First-principles data

When BiSbSeTe2 (P2/m, no. 10) (-1.5% uniaxial strain along [010]) is calculated with r²SCAN+rVV10, the energy relative to the unstrained cell is 1.414 meV/atom and the uniaxial stress, positive in tension is -0.953 GPa.
When Ag2ZnGeTe4 (I-42m, no. 121) is calculated with r2SCAN, the volume is 31 Å³/atom.
When Co3Si (Pm-3m, no. 221) is calculated with SevenNet-l3i5 (machine-learned potential) (remark: without LO-TO splitting), the top optical phonon is 297 cm-1.
When ordered TaSi0.5Ge0.5 (Cmmm, no. 65) is calculated with OFR2, the energy of formation is -0.1 eV/atom.
We ran PBEsol+DMFT on Sc2Mn2CoNi3 (Fmmm, no. 69) and found that its largest lasting moment of a d shell in the paramagnet is 3.537 μB and its largest instantaneous moment of a d shell is 3.688 μB.
When Ru2TiCN2 (I4/mmm, no. 139) (on the lattice of Hf2TiCN2) is calculated with LAK, the theoretical band gap is 0.0 eV.
We ran PBEsol on gupeiite (Fe3Si) and found that its lowest optical phonon at the zone centre (negative if imaginary) is 264.3 cm⁻¹.
We ran LDA on ordered VCoSi0.75Ge0.25 (P-43m, no. 215) (remark: doubtful) and found that its hole mass (harmonic mean over directions) is 0.656 m_e.
We ran WC on LaScAs (P4/nmm, no. 129) and found that its energy of formation is -1.1 eV/atom.
We ran TPSS on Fe3GaSi2 (P4/mmm) and found that its density of states within about 0.4 eV of the Fermi level is 0.609 states/eV per atom.
We ran MACE-MPA-0 (machine-learned potential) on Hf2Au3Zn (P4mm, no. 99) (remark: without LO-TO splitting) and found that its top optical phonon is 164 cm-1.
When Sr2AlAsO6 (Fm-3m, no. 225) (+1% uniaxial strain along [111]) is calculated with PET-OMat-S (machine-learned potential), the volume is 11 Å³/atom.
When MgB2GeO6 (R-3, no. 148) is calculated with PET-OMAD-S (machine-learned potential), the elastic constant C44 is 75.16 GPa, the Poisson's ratio (Hill average) is 0.233, the longitudinal speed of sound in a polycrystal is 8.481 km/s, the transverse speed of sound in a polycrystal is 5.004 km/s and the elastic Debye temperature is 801.5 K.
We ran PBEsol0 on CaPbF4 (P4/mmm, no. 123) and found that its highest zone-centre vibration of the computed cell is 378.2 cm⁻¹ and its energy of mixing from CaF2 and PbF2 in the Fm-3m structure is 19.95 meV/atom.
When Ba2AlSbO6 (Fm-3m, no. 225) is calculated with r2SCAN, the density is 6.811 g/cm³, the mean distance to the nearest neighbour is 2.147 Å, the lattice constant a is 7.972 Å and the mean distance from the Al site to its 6 nearest neighbours is 1.974 Å.
When AgCuAsO4 (I-4, no. 82) (+3% shear strain between [100] and [001]) is calculated with PBEsol (remark: without LO-TO splitting), the top optical phonon is 742 cm-1.